Calculated properties

With r²SCAN, we obtain for Nb3Co8Pt (P3m1) a states at the Fermi level per eV per atom of its element (Nb 4d) of 1.07, a states at the Fermi level per eV per atom of its element (Co 3d) of 0.88 and a states at the Fermi level per eV per atom of its element (Pt 5d) of 0.34.